{"formula": "hexagonal Ta2Fe3Ir", "sg": "No. 194", "xc": "DFT-r2SCAN", "elastic constant (C11) [GPa]": 324, "elastic constant (C12) [GPa]": 150, "elastic constant (C13) [GPa]": 140, "elastic constant (C33) [GPa]": 390, "elastic constant (C44) [GPa]": 75.1}
{"formula": "orthorhombic BaAuAl3", "sg": "No. 63", "xc": "DFT-r2SCAN", "elastic constant (C44) [GPa]": 45.3, "elastic constant (C55) [GPa]": 52.4, "elastic constant (C66) [GPa]": 51.3}
{"formula": "tetragonal Zr3Zn2In", "sg": "No. 123", "xc": "DFT-r2SCAN", "elastic constant (C11) [GPa]": 134, "elastic constant (C12) [GPa]": 80.7, "elastic constant (C13) [GPa]": 99.8, "elastic constant (C33) [GPa]": 126, "elastic constant (C44) [GPa]": 77.1, "elastic constant (C66) [GPa]": 51.4}
{"formula": "orthorhombic CaZr2TeO8", "sg": "No. 65", "xc": "DFT-r2SCAN", "elastic constant (C11) [GPa]": 414, "elastic constant (C12) [GPa]": 19.2, "elastic constant (C13) [GPa]": 135, "elastic constant (C22) [GPa]": 350, "elastic constant (C23) [GPa]": 106, "elastic constant (C33) [GPa]": 369}
{"formula": "monoclinic CuAuSe2S2", "sg": "No. 11", "xc": "DFT-r2SCAN", "elastic constant (C46) [GPa]": 5.7}
{"formula": "1:2 ordered perovskite barium nickel niobate", "xc": "r2SCAN+U", "elastic constant (C11) [GPa]": 269, "elastic constant (C12) [GPa]": 93.8, "elastic constant (C13) [GPa]": 84.7, "elastic constant (C33) [GPa]": 284, "elastic constant (C44) [GPa]": 76.2, "elastic constant (C14) [GPa]": 11.4}
{"formula": "orthorhombic Ag2HfS3", "sg": "No. 64", "xc": "DFT-r2SCAN", "elastic constant (C11) [GPa]": 117, "elastic constant (C12) [GPa]": 61.6, "elastic constant (C13) [GPa]": 46.0, "elastic constant (C22) [GPa]": 134, "elastic constant (C23) [GPa]": 65.2, "elastic constant (C33) [GPa]": 107}
{"formula": "rhombohedral Ba7Mn(BO3)6", "sg": "No. 148", "xc": "r2SCAN+U", "elastic constant (C11) [GPa]": 103, "elastic constant (C12) [GPa]": 39.2, "elastic constant (C13) [GPa]": 59.3, "elastic constant (C33) [GPa]": 137, "elastic constant (C44) [GPa]": 29.5, "elastic constant (C14) [GPa]": 1.4}
{"formula": "orthorhombic Hf4Fe3Rh", "sg": "No. 47", "xc": "DFT-r2SCAN", "elastic constant (C11) [GPa]": 289, "elastic constant (C12) [GPa]": 105, "elastic constant (C13) [GPa]": 101, "elastic constant (C22) [GPa]": 259, "elastic constant (C23) [GPa]": 133, "elastic constant (C33) [GPa]": 255}
{"formula": "monoclinic Ca3Ga4Al7", "sg": "No. 12", "xc": "DFT-r2SCAN", "elastic constant (C11) [GPa]": 127, "elastic constant (C12) [GPa]": 32.5, "elastic constant (C13) [GPa]": 33.2, "elastic constant (C22) [GPa]": 115, "elastic constant (C23) [GPa]": 49.4, "elastic constant (C33) [GPa]": 108}
{"formula": "Cs4Mg3CdF12", "sg": "R-3m", "xc": "DFT-r2SCAN", "elastic constant (C11) [GPa]": 84.1, "elastic constant (C12) [GPa]": 35.0, "elastic constant (C13) [GPa]": 33.8, "elastic constant (C33) [GPa]": 107, "elastic constant (C44) [GPa]": 23.4, "elastic constant (C14) [GPa]": -0.4}
{"formula": "Y8IrZn2", "sg": "C2/m", "xc": "DFT-r2SCAN", "elastic constant (C44) [GPa]": 36.5, "elastic constant (C55) [GPa]": 6.9, "elastic constant (C66) [GPa]": 40.5, "elastic constant (C15) [GPa]": -1.0, "elastic constant (C25) [GPa]": 1.1, "elastic constant (C35) [GPa]": -6.3}
{"formula": "Y2PtCuAl4", "sg": "Amm2", "xc": "DFT-r2SCAN", "elastic constant (C44) [GPa]": 63.1, "elastic constant (C55) [GPa]": 64.2, "elastic constant (C66) [GPa]": 106}
{"formula": "orthorhombic CsCuSe4", "sg": "No. 19", "xc": "r2SCAN+rVV10", "elastic constant (C11) [GPa]": 76.9, "elastic constant (C12) [GPa]": 7.7, "elastic constant (C13) [GPa]": 8.6, "elastic constant (C22) [GPa]": 29.4, "elastic constant (C23) [GPa]": 9.5, "elastic constant (C33) [GPa]": 27.6}
{"formula": "tetragonal Ca2Pt7AlSi3", "sg": "No. 119", "xc": "DFT-r2SCAN", "elastic constant (C11) [GPa]": 226, "elastic constant (C12) [GPa]": 119, "elastic constant (C13) [GPa]": 125, "elastic constant (C33) [GPa]": 224, "elastic constant (C44) [GPa]": 56.4, "elastic constant (C66) [GPa]": 76.1}
{"formula": "tetragonal CaIrPtGa2", "sg": "No. 129", "xc": "DFT-r2SCAN", "elastic constant (C11) [GPa]": 161, "elastic constant (C12) [GPa]": 88.2, "elastic constant (C13) [GPa]": 110, "elastic constant (C33) [GPa]": 163, "elastic constant (C44) [GPa]": 29.8, "elastic constant (C66) [GPa]": 40.9}